Simulation summary

Compound & System & Theory & Remark & ΔE$_{bulk}$ of the parent phase relative to the m-phase (P21/c) [meV per cation] \\
\hline
nonpolar o-phase (Pbcn) Hf$_{0.5}$Zr$_{0.5}$O$_{2}$ (100) film with 6 layers of metal ions and vacuum on both sides & top and bottom each with 1 NH instead of O per 30 Å² cell, alternating atomic layers of Hf and Zr, (hkl) in the 4.9 × 5.7 × 5.2 Å setting & r2SCAN+rVV10 & not checked against measurements & 131.9 \\
unsupported (001) nanosheet comprising 2 cationic layers of orthorhombic Pca21-HfO$_{2}$ & polar along c, each face carrying 2 H$_{2}$O per 26 Å² surface cell & LDA on r2SCAN+rVV10 geometries & not checked against measurements & 48.6 \\
c-ZrO$_{2}$ (111) slab in vacuum (Fm-3m, 5 cation layers) & F substituted for O at 2 F per O, 2 O replaced per 45 Å² on each face & LDA on r2SCAN+rVV10 geometries & not checked against measurements & 94.9 \\